{"compound": "gaseous VO(NH2)3", "method": "PBE0-D3(BJ)", "V-O distance (centre to ligand) [Å]": 1.558, "V-N distance (centre to ligand) [Å]": 1.839, "intrinsic atomic orbital charge on the central V [e]": 1.40, "Bader charge on the central V [e]": 2.16}